Formula; Case; Theory; Remark; Lower limit of log10 of the uptake rate on F-covered TiN over that on HfO2 (250 °C); Lower limit of log10 of the uptake rate on F-covered TiN over that on HfO2 (400 °C); Lower limit of log10 of the uptake rate on F-covered TiN over that on HfO2 (550 °C); Upper limit of log10 of the uptake rate on F-covered TiN over that on HfO2 (250 °C); Upper limit of log10 of the uptake rate on F-covered TiN over that on HfO2 (400 °C); Upper limit of log10 of the uptake rate on F-covered TiN over that on HfO2 (550 °C)
TiN(111), with a full layer of F in the places of the next N versus amorphous HfO2 with 6.7 OH per nm²; initial uptake of MoO2Cl2 with no inhibitor, precursor at 10 Pa; transition-state theory on rev-vdW-DF2//r²SCAN+rVV10 (no better than guessing on published processes); "this method missed its lab check on sticking probabilities; first steps on ideal surfaces, not a film's selectivity; one patch of a glass that a learned potential made; the limits are for a further step that takes 1 s or no time; this approach missed its lab check on selectivity; uptake on F-covered TiN is rough"; -8.6; -10.4; -11.2; -5.1; -4.9; -4.4